DFT results

CeSbTe (space group Pnma) / r²SCAN+rVV10 / heat of formation -1.39 eV atom⁻¹
Sr$_7$Ca$_2$Al$_3$O$_{12}$F$_3$ (space group P1, triclinic) / DFT-r2SCAN / heat of formation -3.37 eV atom⁻¹
K4AuBr2Cl (space group P2/m) / r²SCAN+rVV10 / heat of formation -1.59 eV atom⁻¹
LiHg3 (space group P63/mmc) / DFT-r2SCAN / heat of formation -0.20 eV atom⁻¹; vs measured: formation enthalpy -113 kJ/mol
Fe$_{15}$Ni (space group Pm$\bar{3}$m, cubic) / DFT-r2SCAN / heat of formation -0.03 eV atom⁻¹
LaTiSi (space group P4/nmm, tetragonal) / DFT-r2SCAN / heat of formation -0.65 eV atom⁻¹
Na$_2$TiV$_2$S$_6$ (space group C2/m, monoclinic) / DFT-r2SCAN / heat of formation -1.40 eV atom⁻¹
MgNiCo$_3$O$_8$ (space group R3m, rhombohedral) / r²SCAN+U / heat of formation -1.28 eV atom⁻¹
La$_2$PdSn$_6$ (space group Amm2, orthorhombic) / DFT-r2SCAN / heat of formation -0.64 eV atom⁻¹
Ba$_6$Te$_3$SeS$_2$ (space group C2/m, monoclinic) / r²SCAN+rVV10 / heat of formation -2.25 eV atom⁻¹
NaCuHfSe$_2$S (space group Cmcm, orthorhombic) / DFT-r2SCAN / heat of formation -1.27 eV atom⁻¹
AgNbF$_6$ (space group C2/m, monoclinic) / DFT-r2SCAN / heat of formation -2.85 eV atom⁻¹